Simulation summary

With HSE06+D3, we obtain for CS₂ [Cmce] (at 2 GPa) a conduction-band effective mass of 0.76 mₑ.

With rev-vdW-DF2+U, we obtain for C₁₀H₂₂MnN₄O₁₆P₄ [P1̄] (at 2.5 GPa) (remark: doubtful) a conduction-band effective mass of 6.73 mₑ.

Calculations on GeSe₂ [I4̄2d] (at 2 GPa) with r²SCAN yield a conduction-band effective mass of 0.50 mₑ.

Calculations on AlBN₂ [Pmm2] (at 2 GPa) with rev-vdW-DF2 yield a conduction-band effective mass of 0.49 mₑ.

Calculations on Br₆CaPbTl₂ [Fm3̄m] with vdW-DF-cx yield a conduction-band effective mass of 0.56 mₑ.

With GGA-PBEsol, we obtain for Pb4MgS3Se2 [I4mm] (+4.5% shear strain between [100] and [001]) a conduction-band effective mass of 0.26 mₑ.

With GGA-PBEsol, we obtain for defect chalcopyrite CdAl2Se4 [I-4] (+1.6% biaxial strain in the (001) plane, other dimensions held) a conduction-band effective mass of 0.18 mₑ.

Calculations on AuH₆LiRb₂ [I4/mmm] with TASK yield a conduction-band effective mass of 1.28 mₑ.

With mTASK, we obtain for Ga₆O₁₂SSr₄ [I4̄3m] a conduction-band effective mass of 0.52 mₑ.

Calculations on K2ScInO4 [P-6m2] (+2% biaxial strain in the (0001) plane, other dimensions held) with r²SCAN yield a conduction-band effective mass of 0.49 mₑ.

Calculations on C14H4Br6N4 [P-1] with rVV10 (remark: doubtful) yield a conduction-band effective mass of 4.13 mₑ.

With r2SCAN+D3(BJ), we obtain for C₁₈H₁₂P₄ [P1̄] (at 3 GPa) (remark: doubtful: the gap is so narrow that the bands may be inverted) a conduction-band effective mass of 0.28 mₑ.

Calculations on HfO₁₆Ti₇ [P1] (-1% uniaxial strain along [001]) with GGA-PBEsol yield a conduction-band effective mass of 1.43 mₑ.

Calculations on BaHfSe₃ [Amm2] with r²SCAN yield a conduction-band effective mass of 0.23 mₑ.

Calculations on C5FeO5 [C2/c] (+2.4% biaxial strain in the (100) plane) with rVV10 yield a conduction-band effective mass of 4.97 mₑ.

With GGA-PBEsol, we obtain for AlIn₄P₄Sb [Imm2] (remark: doubtful: the gap is so narrow that the bands may be inverted) a conduction-band effective mass of 0.05 mₑ.

With GLLB-SC, we obtain for CsPbCO3H [P-6m2] (at 3 GPa) (remark: doubtful) a conduction-band effective mass of 0.24 mₑ.

Calculations on Ba₄NaO₁₂Ta₃ [Im3̄m] (+1.5% shear strain between [110] and [001]) with r2SCAN+rVV10 yield a conduction-band effective mass of 0.81 mₑ.

Calculations on BaO₈P₂Pb₂ [R3m] with r²SCAN yield a conduction-band effective mass of 0.87 mₑ.

Calculations on C₁₄H₄I₆N₄ [P1̄] with r2SCAN+D3(BJ)-ATM+SOC (remark: doubtful) yield a conduction-band effective mass of 5.42 mₑ.

Calculations on HfSn3S6Se2 [P3m1] with DFT-LDA yield a conduction-band effective mass of 0.47 mₑ.

Calculations on Zn2Sb2O7 [C2/m] (+2.4% uniaxial strain along [001]) with r²SCAN yield a conduction-band effective mass of 0.29 mₑ.

Calculations on Al2SSe2 [Cc] (-0.5% uniaxial strain along [001]) with HSE yield a conduction-band effective mass of 0.26 mₑ.

With GGA-PBEsol, we obtain for IO₆SrTl [P312] a conduction-band effective mass of 0.42 mₑ.

Calculations on K2PdHg2Cl8 [C2/m] with r²SCAN (remark: doubtful) yield a conduction-band effective mass of 1.68 mₑ.

With r²SCAN, we obtain for GaB4AsSb4 [R3m] a conduction-band effective mass of 0.31 mₑ.

With r²SCAN, we obtain for B₂GaInN₄ [P1] a conduction-band effective mass of 0.29 mₑ.

Calculations on Ge₂O₆Sn₃Zn [P4mm] with r2SCAN+rVV10 yield a conduction-band effective mass of 0.39 mₑ.

Calculations on AlBaCa₂FO₄ [I4/mcm] with GGA-PBEsol (remark: doubtful) yield a conduction-band effective mass of 1.56 mₑ.

With LAK, we obtain for GeLiLuNi [F4̄3m] (on the lattice of LiLuNiSi) a conduction-band effective mass of 0.52 mₑ.

Calculations on C₂N₂Se [Pbca] (on the lattice of C2N2S) with HSE06+D3(BJ) yield a conduction-band effective mass of 1.43 mₑ.

Calculations on AgAlInLiS₄ [I4̄] (+2.25% shear strain between [001] and [100]) with GGA-PBEsol yield a conduction-band effective mass of 0.26 mₑ.